PW91 predicts that a (110)-oriented surface of Mo (molybdenum) in Im-3m, cubic (17.9 Å film) has a density of states within about 0.2 eV of the Fermi energy of 0.786 states/eV per atom.

WC gives a (10-10)-oriented surface of CHfN2Ti2 in P-3m1, trigonal (8.0 Å film) a density of states within about 0.2 eV of the Fermi energy of 0.393 states/eV per atom.

GGA-PBE predicts that a (11-20)-oriented surface of Al3CuNi in P3m1, trigonal (6.2 Å film) has a density of states within about 0.2 eV of the Fermi energy of 0.368 states/eV per atom.

r2SCAN meta-GGA gives Si6TaW2 in C2/m, monoclinic a density of states within about 0.2 eV of the Fermi energy of 0.228 states/eV per atom.

r2SCAN+D3(BJ) predicts that a (11-20)-oriented surface of C2Ge5Si in P3m1, trigonal (5.4 Å film) has a density of states within about 0.2 eV of the Fermi energy of 0.402 states/eV per atom.

GGA-PBE predicts that a (010)-oriented surface of CoNiSi2 in Pmn21, orthorhombic (10.4 Å film) has a density of states within about 0.2 eV of the Fermi energy of 0.710 states/eV per atom.

WC gives AlGaPSb in R3m, rhombohedral a density of states within about 0.2 eV of the Fermi energy of 0.041 states/eV per atom.

GGA-PBEsol predicts that the (10-10) surface of NiAs-type VP in P63/mmc (10.7 Å film) has a density of states within about 0.2 eV of the Fermi energy of 0.872 states/eV per atom.